Calculated properties

r²SCAN+rVV10 with HSE06 band edges predicts that the hexagonal Re(0001)/GaSe(0001) (P6$_{3}$/mmc) interface (remark: this method failed a lab check: a barrier's change between two metals on one substrate) has an electron barrier of 0.596 eV and a hole barrier of 1.20 eV.
r²SCAN gives Nb$_{5}$Si$_{3}$/SiGe(100) an interface energy of 1.48 J/m².
r²SCAN+rVV10 gives tetragonal YSi$_{2}$(001) grown on Ruddlesden-Popper Ca$_{3}$Ti$_{2}$O$_{7}$(100) (remark: this method failed a lab check: work of separation) a work of separation of 1.30 J/m².
r²SCAN+rVV10 predicts that loellingite FeAs$_{2}$(010) grown on cuprite Cu$_{2}$O(111) has a work of separation of 1.73 J/m², a shortest distance across of 2.07 Å and an interface dipole of 0.377 eV.
r²SCAN+rVV10 gives cubic Nb$_{3}$Ge(110) grown on rhombohedral LaAlO$_{3}$(11$\bar{2}$0) (remark: this method failed a lab check: work of separation) a work of separation of 2.22 J/m².
r²SCAN+rVV10 predicts that Sn(100) on MgWO4(010) (wolframite structure) (remark: this method failed a lab check: a work of adhesion's change between two substrates) has a work of separation of 0.380 J/m², a work of adhesion (at most twice the metal's surface energy) of 0.378 J/m² and a contact angle of 111 degrees.
r²SCAN+rVV10 gives fcc Pt(111) grown on hexagonal Tm(0001), fit 2 a work of separation of 5.45 J/m², a shortest distance across of 2.60 Å and a contact potential of 2.31 eV.
r²SCAN+rVV10 predicts that tetragonal Na$_{2}$HgO$_{2}$(001) grown on triclinic HfZrO$_{4}$(101) [baddeleyite (-101)], fit 3 has a work of separation of 1.10 J/m², a shortest distance across of 2.06 Å and an interface dipole of -3.24 eV.
HSE06 + spin-orbit coupling gives the InAs/Al$_{0.75}$Ga$_{0.25}$As$_{0.1875}$Sb$_{0.8125}$ heterojunction (substrate: AlAs$_{0.1875}$Sb$_{0.8125}$(110)) an electron barrier from the first layer into the second of 1.34 eV, a hole barrier from the first layer into the second of -0.210 eV, a theoretical first layer's gap of 0.309 eV and a theoretical second layer's gap of 1.44 eV.
r²SCAN+rVV10 predicts that I4/mmm XeF2(211) on Pm-3m BaSnO3(100), fit 2 has a work of separation of 0.566 J/m², a shortest distance across of 2.14 Å and an interface dipole of -0.607 eV.
a learned potential, on a structure that it relaxed and DFT didn't predicts that La2ZnBi4 (space group P-4m2) (partner: MgO(001), face: (0 0 1)) has a work of adhesion to MgO(001) by a learned potential, on a structure that it relaxed and DFT didn't of 0.38 J/m².
r²SCAN+rVV10 predicts that rhombohedral MoS$_{2}$(0001) grown on cubic SiGe(110) has a work of separation of 0.286 J/m², a shortest distance across of 3.28 Å and an interface dipole of 0.146 eV.
r²SCAN+rVV10 predicts that orthorhombic CaZrO$_{3}$(010) grown on cubic CsPbCl$_{3}$(100) has a work of separation of 1.07 J/m², a shortest distance across of 2.39 Å and an interface dipole of -0.521 eV.
r²SCAN+rVV10 with HSE06 band edges gives cubic TiCoSb(110) covered by cubic K$_{2}$SiF$_{6}$(110) a valence offset (film less substrate) of -7.95 eV and a conduction offset (film less substrate) of 0.854 eV.
r²SCAN gives the NiSb/amorphous SiO$_{2}$ interface (remark: a learned potential made the glass) an effective work function of 4.58 eV, a work function of the parted electrode of 4.51 eV and a unrelaxed work of separation of 0.058 J/m².
r²SCAN+rVV10 predicts that Pm-3m ErMg(110) on P6/mmm YSi2(10-10), fit 4 has a work of separation of 2.33 J/m², a shortest distance across of 2.59 Å and a contact potential of -0.743 eV.
r²SCAN+rVV10 predicts that Al(001) on an AlF$_{3}$(11$\bar{2}$0) (rhombohedral trifluoride type) substrate (remark: this method failed a lab check: a work of adhesion's change between two substrates) has a work of separation of 0.170 J/m², a work of adhesion (at most twice the metal's surface energy) of 0.174 J/m² and a contact angle of 149 degrees.
r²SCAN+rVV10 with HSE06 band edges predicts that P63/mmc MoTe2(0001) on Pnma CaSc2O4(100) has a valence offset (film less substrate) of 0.592 eV and a conduction offset (film less substrate) of -3.40 eV.
r²SCAN with HSE06 band edges predicts that NiGe/InGaP$_{2}$(110) (remark: this method failed a lab check: a barrier's change between two contacts on one III–V crystal; this method failed a lab check: a barrier's change between two nitrides or other such compounds on Si or Ge) has an electron barrier of 0.740 eV and a hole barrier of 0.994 eV.
r²SCAN+rVV10 with HSE06 band edges gives monolayer BiOCl on Y(0001) (remark: the sheet didn't stay whole; this method failed a lab check: a barrier's change between two contacts, against spectra) a hole barrier of 2.75 eV.
r²SCAN+rVV10 predicts that C15 LuIr$_{2}$(110) grown on cubic Pd$_{16}$S$_{7}$(110) has a work of separation of 3.59 J/m², a shortest distance across of 2.60 Å and a contact potential of -0.866 eV.
HSE06 + spin-orbit coupling predicts that the Zn$_{x}$Cd$_{1-x}$Se (x = 0.4375)/Cd$_{0.875}$Mg$_{0.125}$S$_{0.875}$Se$_{0.125}$ heterojunction (substrate: Zn$_{0.5}$Cd$_{0.5}$Se(001)) has an electron barrier from the first layer into the second of -0.0280 eV, a hole barrier from the first layer into the second of 0.537 eV, a theoretical first layer's gap of 1.68 eV and a theoretical second layer's gap of 2.19 eV.
r²SCAN+rVV10 gives orthorhombic MoO$_{3}$(100) grown on monoclinic Ta$_{2}$O$_{5}$(110) a work of separation of 0.389 J/m², a shortest distance across of 2.21 Å and an interface dipole of -0.260 eV.
r²SCAN+rVV10 predicts that cubic MgAu(110) grown on tetragonal CuAl$_{2}$(110), fit 4 has a work of separation of 1.98 J/m², a shortest distance across of 2.45 Å and a contact potential of -0.411 eV.